compound, symmetry, theory, remark, heat of formation [eV atom⁻¹], measured
AlB2-type hafnium diboride, P6/mmm, SCAN, -, -1.04, "formation enthalpy -80 kcal/mol, or -1.16 eV/atom (298 K)"
Nb10Pb7, P-31m, PET-OMat-S (machine-learned potential), -, 0.32, -
Cl₂O₂Te, Fdd2, r2SCAN+D3(BJ), -, -0.47, -
F₂Fe₂O₄Sr₃, I4/mmm, r2SCAN+rVV10, -, -2.74, -
ordered HfS₁.₅Se₀.₅, Cm, r2SCAN+D3(BJ), -, -1.37, -
Sc4Ag2CuAl, R-3m, r2SCAN meta-GGA, -, -0.33, -
MnS₂ (manganese disulfide), Fmm2, DFT-LDA, doubtful: it includes the strain energy of another functional's geometry, -0.45, MnS2 (Pa-3): formation enthalpy -224 kJ/mol (298 K)
AgIn₂Sb, P4/mmm, DFT (PBEsol), -, 0.12, -